We ran rev-vdW-DF2 on r²SCAN+rVV10 geometries on one H2O molecule in amorphous CaMgSi2O6 (at one cell's lowest site, centred 1.84 Å from the nearest atom of the undisturbed glass, closest contact H to O 1.55 Å) (remark: not checked against measurements; a learned potential made the glass; bonds of the glass change; for the intact gas, which may also react with the glass) and found that its incorporation energy relative to the isolated gas species (negative if bound) is -1.19 eV.

When the reaction Ni(Cp)* → Ni(cyclo[CCHCHCHCH])* + H* on Al-terminated NiAl(100) is calculated with RPBE//rev-vdW-DF2, the transition-state energy relative to the adsorbed reactant is 1.62 eV.

We ran r²SCAN+rVV10 on the etch step CCl4(g) → CCl3 (on 1 Si) + Cl (on 1 Si) (CCl4 breaking its C-Cl bond) on clean Si(111) (2×2) surface with adatoms and rest atoms (1.54 nm² cell) (remark: not checked against measurements) and found that its adsorption energy of the unreacted molecule (negative = exothermic) is -0.60 eV and its energy of reaction, separated reactants to product is -3.70 eV.

We ran r²SCAN on r²SCAN+rVV10 geometries on a surface Si atom (bonded to 3 O, and to O of the adsorbate; 1.6 Å below the adsorbate-free surface's top heavy atom) beside reacted Hf(OiPr)4 (split into C9H21HfO3 (on O) and C3H7O (on Si)) on amorphous SiO$_{2}$ with a surface OH density of 4.1 nm⁻² (coverage 0.34 per nm²) (remark: one small patch, and a learned potential made the glass; the surface is metastable, as it has a lower form; other products may be lower) and found that its Bader atomic charge q(Si) in the electronic ground state is 3.23 e and its final-state Bader charge of Si, including the core-hole charge is 3.48 e.

We ran dielectric-dependent range-separated hybrid r²SCAN on Cl on S's site beside Cl on S's site in the same plane in free-standing monolayer 2H-MoS2 (remark: such values missed their lab check) and found that its (2+/+) defect level above the top of the valence band is 0.58 eV, its (2+/+) defect level below the bottom of the conduction band is 2.17 eV, its charge-state transition energy E(+2/+1) on the absolute vacuum scale is -6.08 eV, its (+/0) defect level above the top of the valence band is 1.52 eV, its (+/0) defect level below the bottom of the conduction band is 1.23 eV and its charge-state transition energy E(+1/0) on the absolute vacuum scale is -5.14 eV.

We ran r²SCAN on an O atom (bonded to 1 In, 1 Ga and 1 Zn; 2.58 Å from the defect) at interstitial H (charge -1; as a hydroxyl; nearest metals Ga at 2.3 Å, Zn at 2.4 Å, Zn at 2.5 Å, Zn at 2.6 Å and In at 2.6 Å) in amorphous InGaZnO4 (cooled at 3 K/ps) (remark: such values missed their lab check; a learned potential made the glass; it may ionize in a larger cell; metals trap two of the electrons, and in HSE06 such forms are almost never as stable as charge +1) and found that its NQCC C_Q for ¹⁷O is 5.17 MHz and its EFG tensor asymmetry is 0.15.

We ran LAK on r²SCAN geometries on an O atom (neighbours Ga at 1.92 Å (which has 4 O), Ga at 1.94 Å (4 O), In at 2.34 Å (5 O), In at 2.38 Å (6 O); 3.14 Å from the defect) at an O vacancy with two H 2.4 and 2.7 Å away (charge +1; as H2; the missing O was bonded to 1 In, 1 Ga and 1 Zn; the metals nearest to the vacant site are Ga at 2.0 Å, Zn at 2.0 Å, In at 2.9 Å, Ga at 3.1 Å and Ga at 3.2 Å) in amorphous multicomponent oxide with In, Ga and Zn cations in a mole ratio of 1:2:1 (remark: a learned potential made the glass; this form is never the stable one in HSE06) and found that its integrated s spin density within the atom's PAW sphere is 0.004 electrons and its p-orbital spin population in the atom's PAW sphere is 0.047 electrons.

When a C atom (bonded to H, 2 C and Ru; one of 7 alike) of intact adsorbed Ru(EtCp)2 on hydroxylated monoclinic ZrO2(-111), with 4.5 bridging OH per nm² (coverage 0.75 per nm²) is calculated with PBEsol ΔSCF on r²SCAN+rVV10 geometries (remark: not checked against measurements), the core-level C 1s binding-energy shift (relative to C bonded to H, 2 C and Ru in gaseous Ru(EtCp)2, a mean over 7 such atoms) is -0.52 eV.

When gaseous AcOEt (name: ethyl acetate) is calculated with binary-encounter-Bethe (BEB) theory on G0W0 levels//ωB97X-D3(BJ) (remark: not checked against measurements), the peak position of the electron-impact ionization cross section is 83 eV.

When the reaction MoO2Br2* + SiI3* → MoO2Br* + SiBrI3* on Si-terminated Mo5Si3(110) is calculated with harmonic transition-state theory on RPBE//rev-vdW-DF2 (remark: close to its periodic image, so may depend on the cell's size; the barrier may be far too high, as the top wasn't joined to the reactant; no saddle, as the path falls straight to the products), the base-10 logarithm of the per-site forward rate constant in s⁻¹ at 200 °C and unit coverages is 11.6, the base-10 logarithm of the per-site forward rate constant in s⁻¹ at 300 °C and unit coverages is 12.0, the base-10 logarithm of the per-site forward rate constant in s⁻¹ at 400 °C and unit coverages is 12.2 and the base-10 logarithm of the per-site reverse rate constant in s⁻¹ at 300 °C and unit coverages is 6.5.

When cubic PtAl$_{2}$ intermetallic (No. 225) (fluorite-type structure, in compression along [100], other stresses relaxed) is calculated with r²SCAN (remark: past the first instability in r2SCAN), the relative volume change at 24% compressive strain is -8.6 %, the relative volume change at 26% compressive strain is -9.7 %, the relative volume change at 28% compressive strain is -10.9 % and the relative volume change at 30% compressive strain is -12.0 %.

We ran RPBE//rev-vdW-DF2 on the reaction Mo((CH3)3CN)2Cl2* → Mo((CH3)3CN)Cl2* + (CH3)3CN* on Mo(110) precovered with 11.4 O per nm² (1.75 nm² cell) (remark: the layer rearranges into a higher form than its reference, and a lower one may exist; it may split as it lands; the layer has a lower arrangement that the search missed; the reactant is unbound in this method, so this means little) and found that its transition-state energy relative to the adsorbed reactant is 0.80 eV.

When tin diffusing by the vacancy mechanism in tetragonal Ru$_{2}$Al$_{3}$ intermetallic (No. 139) (starting from Sn on Ru's site and a vacancy of Ru, whose lowest pair has Sn moved to Al's site, rich limits set by the pure elements or spontaneous vacancies, ignoring other compounds) is calculated with optB86b-vdW on r²SCAN geometries (remark: the same calculation in r2SCAN missed its lab check; an upper bound; diffusion in real samples may be far faster), the activation energy for diffusion including vacancy formation in the ruthenium-rich limit is 5.26 eV and the activation energy for diffusion including vacancy formation in the aluminum-rich limit is 3.59 eV.

We ran PBEsol on r²SCAN+rVV10 geometries on a free-standing (-111) film of 6 cation layers cut from monoclinic (P21/c) Hf0.5Zr0.5O2 (Hf and Zr in alternate planes, bare, doped with 2 Nd for Hf and 1 O vacancy per 44 Å² cell, dopants in the outermost cation layer) (remark: the same calculation in r2SCAN+rVV10 missed its lab check) and found that its energy of segregation from the centre of the film (negative if favourable) is -1.257 eV per Nd.

We ran r²SCAN on Pca2₁ HfO$_{2}$ with 3.12% Be on cation sites, compensated by vacancies on 1.56% of O sites (clamped to the polar phase's (111) plane at 0% biaxial strain, in its own lowest orientation, one quasi-random Hf31BeO63 cell) (remark: not checked against measurements) and found that its ΔE vs. polar Pca21 film is 0.0 meV per formula unit.

We ran r²SCAN on an interstitial Sb in 42% H a-SiC:H (charge 0, mean over cells' lowest sites) (remark: the glass is a bond-switching model) and found that its total magnetic moment is 1 Bohr magnetons.

We ran HSE06 on $\mathrm{Ge_{P}}$ in cubic gallium aluminum phosphide (Ga$_{3}$AlP$_{4}$) (No. 215) (an ordered alloy) (remark: not checked against measurements) and found that its free-to-bound emission linewidth at 300 K (electron capture in charge state 0) is 0.33 eV.

We ran LAK on r²SCAN geometries on a Ga atom (bonded to 4 O at 1.81 to 1.87 Å) (the 3rd highest in coupling of 3 such) in amorphous multicomponent oxide with In, Ga and Zn cations in a mole ratio of 1:4:1 (defect-free, quenched sample 6) (remark: such values missed their lab check; a learned potential made the glass) and found that its nuclear quadrupole coupling constant C_Q of ⁷¹Ga is -12.3 MHz.

We ran a mean-field microkinetic model on RPBE//rev-vdW-DF2 (worse than guessing on published processes) on thermal atomic layer deposition of Ru on Ru(0001) using Ru(hfac)2(CO)$_{2}$ followed by CH$_{3}$CH$_{2}$OH (doses: 10 Pa for 2 s then 100 Pa for 10 s, with 5 s purges, hfac: hexafluoroacetylacetonate) (remark: this model missed its lab check; the model has no sink for the precursor's carbon, so any that stays limits growth; no growth of Ru; that may be false, as this functional puts deposition too far uphill) and found that its net Ru atom uptake per ALD cycle at 100 °C is 0.00 atoms/nm², its net Ru atom uptake per ALD cycle at 200 °C is 0.00 atoms/nm², its net Ru atom uptake per ALD cycle at 300 °C is 0.00 atoms/nm² and its net Ru atom uptake per ALD cycle at 400 °C is 0.00 atoms/nm².

When an O atom (bonded to 2 In and 2 Zn; 2.93 Å from the defect) at an O vacancy (charge +2; the missing O was bonded to 2 In and 2 Zn; nearest metals Zn at 2.2 Å, In at 2.3 Å, In at 2.5 Å, Zn at 2.5 Å and In at 3.4 Å) in amorphous multicomponent oxide with In, Ga and Zn cations in a mole ratio of 10:1:1 is calculated with r²SCAN (remark: such values missed their lab check; a learned potential made the glass), the NQCC C_Q for ¹⁷O is -2.08 MHz and the EFG tensor asymmetry is 0.52.

We ran r²SCAN on an O atom (bonded to 1 Ga and 3 Zn; 2.82 Å from the defect) at an O vacancy holding two H (charge 0; as two H on metals; the missing O was bonded to 2 Ga and 1 Zn; nearest metals Ga at 1.8 Å, Zn at 2.0 Å, Zn at 3.0 Å, Zn at 3.1 Å and Ga at 3.2 Å) in amorphous Ga-Zn oxide (Ga:Zn = 1:1) (remark: such values missed their lab check; a learned potential made the glass; includes a lasting rearrangement of the glass) and found that its NQCC C_Q for ¹⁷O is -2.80 MHz and its EFG tensor asymmetry is 0.20.

When the reaction SiH2Br2* → SiHBr2* + H* on Sc/Si-terminated ScSi(010) (axes c < a < b) is calculated with harmonic transition-state theory on optB88-vdW//rev-vdW-DF2 (remark: the same calculation in rev-vdW-DF2 missed its lab check on barriers; it probably has a faster way to split; further bonds break past the saddle), the base-10 logarithm of the reactive sticking coefficient at 300 °C is 0.0.

We ran RPBE on r²SCAN geometries on interstitial Y in amorphous TiSi (relaxed from the largest voids, mean over sites) (remark: the same calculation in r2SCAN missed its lab check; a learned potential made the glass; single hops understate the barrier to diffusion) and found that its lowest barrier for a single hop is 2.19 eV and its saddle-point energy of the lowest-barrier hop relative to bulk Y is 2.25 eV.

We ran r²SCAN on an O atom (bonded to 1 Ga and 3 Zn; 2.85 Å from the defect) at interstitial H (charge -1; as H on metal; nearest metals Zn at 1.6 Å, Ga at 2.6 Å, Zn at 2.7 Å, Zn at 3.0 Å and Ga at 3.0 Å) in amorphous Ga-Zn oxide (Ga:Zn = 1:5) (remark: such values missed their lab check; a learned potential made the glass; usually not the lowest form at this charge; includes a lasting rearrangement of the glass) and found that its NQCC C_Q for ¹⁷O is 2.93 MHz and its EFG tensor asymmetry is 0.42.

We ran LAK ΔSCF on r²SCAN geometries on an O atom (of a hydroxyl; neighbours Zn at 2.00 Å (which has 4 O), Zn at 2.01 Å (4 O), In at 2.24 Å (3 O); H at 1.006 Å; 1.01 Å from the defect) at interstitial H (charge -1; as a hydroxyl; nearest metals Zn at 2.3 Å, Zn at 2.4 Å, Zn at 2.4 Å, In at 2.7 Å and Zn at 2.8 Å) in amorphous In-Zn-O with In:Zn = 1:3 (remark: a learned potential made the glass; it may ionize in a larger cell; metals trap two of the electrons, and in HSE06 such forms are almost never as stable as charge +1; includes a lasting rearrangement of the glass; without the cell's charged background, about 0.2 eV higher per unit of positive charge) and found that its O 1s chemical shift in binding energy, referenced to the average of all O sites in the defect-free film is 1.23 eV.

We ran DD-PBE0 on HSE06 geometries on the $\mathrm{Sc_{Hf}}$–$\mathrm{Sn_{Hf}}$ complex in monoclinic HfO$_{2}$ (charge 0, spin 1/2, about C1 symmetry, nucleus: O with 2 Hf at 2.14 to 2.23 Å and 1 Sc at 2.19 Å, with the most spin) and found that its Fermi contact hyperfine coupling a$_{iso}$ of ¹⁷O is -42.0 MHz, its uniaxial hyperfine constant b of the oxygen-17 nucleus (A∥ = a + 2b) is -120 MHz, its oxygen-17 quadrupole coupling constant (QCC) is -14.1 MHz and its integrated spin magnetization in the atom's Voronoi volume is 0.807 electrons.

When the Σ3 (111)[1-10] symmetric tilt grain boundary in L12 Al3Sc (pulled along its normal at 0 K with the lateral lattice held, 40-site bicrystal 5.8 Å across at its narrowest with boundaries 12 Å apart, 450 eV cutoff) is calculated with RPBE (remark: not checked against measurements; usually a few % past an instability), the ideal tensile strength (ITS, max. normal stress) is 12.4 GPa.

We ran harmonic transition-state theory on r²SCAN+rVV10//rev-vdW-DF2 on the reaction cyclo[C(CH2)CHCHCHCH]* → cyclo[C(CH)CHCHCHCH]* + H* on Rh(100) (remark: the same calculation in rev-vdW-DF2 missed its lab check on barriers) and found that its log10 of the forward rate coefficient in s⁻¹ at 200 °C is 5.7, its log10 of the forward rate coefficient in s⁻¹ at 300 °C is 6.9, its log10 of the forward rate coefficient in s⁻¹ at 400 °C is 7.8, its base-10 logarithm of the per-site reverse rate constant in s⁻¹ at 300 °C and unit coverages is 7.5 and its base-10 logarithm of the reactive sticking coefficient at 300 °C is 0.0.

We ran binary-encounter-Bethe (BEB) theory on G0W0 levels//ωB97X-D3(BJ) on gaseous iPrOH (name: isopropanol) (remark: not checked against measurements) and found that its total electron-impact ionization cross section at 100 eV is 10.5 Å², its total electron-impact ionization cross section at 200 eV is 8.46 Å², its total electron-impact ionization cross section at 500 eV is 5.03 Å² and its total electron-impact ionization cross section at 1000 eV is 3.06 Å².

We ran RPBE on r²SCAN geometries on Al migration by the vacancy mechanism in NbB2 (P6/mmm) (on Nb's site, paired with a vacancy of Nb) (remark: not checked against measurements) and found that its impurity–vacancy binding energy (positive if attractive) is 0.04 eV.

We ran RPBE on Ag3Sn (Pmmn) (D0a structure, axes b < c < a, in tension along [100], other stresses relaxed) and found that its true stress in tension at 1% strain is 0.52 GPa, its true stress in tension at 2.5% strain is 1.16 GPa, its true stress in tension at 5% strain is 1.82 GPa, its true stress in tension at 7.5% strain is 2.01 GPa, its true stress in tension at 8.1% strain is 2.08 GPa and its true stress in tension at 8.8% strain is 2.12 GPa.

When Si on Ga's site near the interface of amorphous SiO2 on amorphous InGaZnO4 (1.8 Å into the amorphous InGaZnO4 from interface 2, at a site bonded to 5 O, Fermi level at the VBM of amorphous InGaZnO4, against Si and α-Ga) is calculated with r²SCAN (remark: one site in one model; not converged with the cell's size; not checked against measurements), the formation energy for a defect charge of +1 is -3.14 eV.